When YCuS2 (P21/c, monoclinic) is calculated with r²SCAN+rVV10, the enthalpy of formation is -1.6 eV atom⁻¹.